Simulation summary

amorphous HfO2 with 6.7 F per nm², ligand transfer F* + Sn(acac)2 → acac* + SnF(acac), which hands acac to a top Hf atom (originally bonded to 5 F and 1 O), 1.19 nm² cell
functional: HSE06-D3(BJ)//r2SCAN+rVV10
remark: not checked against measurements; one patch of a glass that a learned potential made; the surface is metastable, as it has a lower form
ΔE of the deepest bound state found vs. the separated reactants: -2.75 eV
ΔE (most strongly bound state found → separated products): 2.05 eV

alpha-cristobalite SiO2 (101) surface carrying 4.9 × 10¹⁴ single silanols/cm², band of the Si-O stretch of OH bonded to Hf and Si (one mode per cell) at the reacting site after the step O-HfCl3* + H2Se → O-HfCl2(SeH)* + HCl (earlier: HfCl4 binds at O-H and loses Cl as HCl), 1.6 nm² per periodic cell
functional: GGA-PBEsol
remark: such values missed their lab check in r2SCAN+rVV10; the product may have lower forms
harmonic frequency: 801 1/cm